First-principles data

- C11H7AuIN (P-1), at 2 GPa: HSE03 calculated minimum direct band gap 3.009 eV
- ScMnGe (P4/nmm): LDA enthalpy of formation -0.58 eV per atom
- TiAl3-type VPt3, -3% [001] uniaxial strain: MS2 electronic DOS in a window of about ±0.2 eV centered on the Fermi energy 0.863 states/eV per atom, ⟨vF⟩ 3.390 10⁵ m/s, DOS spin polarization near EF 40.31 %, maximum atom-resolved spin moment 1.202 μ_B; vs expt.: unstrained VPt3 (phase not stated): ordered moment 1 μB (for V, 1.7 K, atomically ordered)
- Na2NiH4 (I4/mmm): r2SCAN (remark: without LO-TO splitting) highest optical phonon frequency at Γ 1502 cm-1
- NbTa2Ge2Si4 (Fmm2): PET-OMAD-S (machine-learned potential) isotropic shear modulus μ (Hill approximation) 102.3 GPa, Hill-averaged Young's modulus 253.5 GPa, Poisson's ratio νH in the Hill approximation 0.238, polycrystalline longitudinal elastic wave velocity vl 5.818 km s⁻¹, polycrystalline transverse sound velocity 3.409 km s⁻¹, Debye temperature from elastic constants 457.0 K
- BaLaPd2P2 (P-3m1): r2SCAN average volume per atom 22.8 Å3/atom
- calcium-ferrite-type CaGa2O4 (Pnma): GW (G0W0@PBE) calculated band gap 5.04 eV
- Cs2SrClI3 (Immm), using the Cs2CaClI3 cell parameters: PET-OMat-S (machine-learned potential) bulk modulus 17 GPa
- GaBSb2 (P-4m2): HSE06 calculated band gap 0.29 eV
- PbGe3Te4 (R3m), pressurized to 3 GPa: HSE06 unit-cell parameter a 8.453 Å, unit cell dimension c 10.86 Å, density 6.936 g/cm³, average nearest-neighbor distance 2.838 Å, shortest Pb–neighbor distance in the first coordination shell 2.988 Å, maximum distance from Pb to its first-shell neighbors 3.099 Å
- BaSrAgBi (F-43m): PBEsol bulk modulus 33 GPa
- LaMoN3 (P21/m), biaxially strained by +1% in the (001) plane: PBEsol average electron effective mass 0.97 m_e